Crystal & System & Method & Remark & Result \\
\hline
ferroelectric Pca2_1 Hf0.5Zr0.5O2(001) film sandwiched between Mo(110) electrodes under short-circuit conditions & 8 cation planes thick, ordered alloy, bcc Mo strained to fit the film, abrupt single-domain model, polarization relative to cubic fluorite, Ti replacing the metal in the top electrode's first plane, P pointing toward the top interface & r2SCAN+rVV10 & not checked against measurements & relative change in out-of-plane lattice spacing from bulk to film center at the same in-plane lattice 0.3 %; average out-of-plane polar off-centering of cations relative to anions in the bulk 0.29 Å \\
wurtzite-phase Zn0.67Mg0.33O (0001) layer between two grounded B-terminated TiB2 (0001) contacts & t = 8 cation layers, ordered zigzag chains of minority cations, TiB2 (AlB2 type) strained to film, monodomain, abrupt interfaces & r2SCAN+rVV10 & not checked against measurements; the electrode is strained by up to 7.3%; an electrode reconstructed & relative change in out-of-plane lattice spacing from bulk to film center at the same in-plane lattice 0.9 % \\